First-principles data

According to PBEsol, orthorhombic Mg2Cd2Se3Te in Pmm2 has a directionally averaged hole effective mass (harmonic mean) of 0.609 mₑ.
According to PBEsol, rhombohedral ZrTa4C5 in R-3m (under biaxial strain of +3% in the (0001) plane, other dimensions fixed) has a near-Fermi-level density of states (DOS, window half-width ≈ 0.2 eV) of 0.288 states/eV per atom, a total energy per atom referenced to zero strain of 43.63 meV atom⁻¹ and a mean biaxial stress (tension positive) of 19.87 GPa.